DFT results

HSE06 run on In2PSb (P21/m, #11) (remark: doubtful: it includes the strain energy of another functional's geometry) finished: ΔHf = 0.11 eV/atom
GAM run on Y3Sc2InN6 (Cmmm), (010) surface, 21.3 Å film finished: calculated Eg (direct) = 0.284 eV